Calculated properties

Formula  Space group  Case  Functional  Remark  Formation energy from the elements [eV per atom]
PbB2ZrO6  R-3  -  GGA-PBEsol  -  -2.58
PtPdHgIn  Pmmm  -  optB86b-vdW  doubtful: it includes the strain energy of another functional's geometry  -0.26
V3SnC  Cmcm  -  GGA-PBEsol  -  -0.36
HfTa3N4  C2/m  -  vdW-DF-cx  -  -1.45
W2MoO6  P-31m  -  RPA@r²SCAN  -  -1.84
HgGeSe  Pmn2_1  -  LDA  -  -0.09
Ta5Mo  P-3m1  -  HSE06  doubtful: it includes the strain energy of another functional's geometry  -0.07
ScHfAl4  F-43m  -  RPA@r²SCAN  -  -0.46
Pb3GeO  Pm-3m  -  GGA-PBEsol  -  -0.20
CaPbZn2O2S2  P3m1  -  r²SCAN+rVV10  -  -1.64
Cd6STe5  P3m1  -  PET-MAD-S 1.6 (machine-learned potential)  -  -0.60
CO2  P4_2/mnm  initial structure: P42/mnm  r²SCAN+D4  -  -1.40
Sr4Ni3As  Pmm2  -  MACE-MPA-0 (machine-learned potential)  -  -0.30
Pt2Cu7  Immm  -  optB86b-vdW  doubtful: it includes the strain energy of another functional's geometry  -0.03
Y3CuO  P4/mbm  -  LAK  doubtful: it includes the strain energy of another functional's geometry  -1.27
AgCuSn  I4/mmm  -  r²SCAN  -  0.09
Ta6C  P-31m  -  MS-PBEl  -  -0.04
Li2RuO3  Immm  -  r²SCAN  -  -1.76
ordered Mg0.5Cd0.5Zn2Rh4Ge  I4/mmm  -  WC  doubtful: it includes the strain energy of another functional's geometry  -0.47
Zr2PtNi3In2  P-4m2  -  GGA-PBEsol  -  -0.54
Co2Au2CuSb  P-6m2  -  GGA-PBEsol  -  0.23
BaAu3Cu2  P6/mmm  -  r²SCAN  -  -0.36
LaCu2Ga2  P4/nmm  -  HSE06  -  -0.48
LaPt4In  Cmmm  -  WC  doubtful: it includes the strain energy of another functional's geometry  -0.77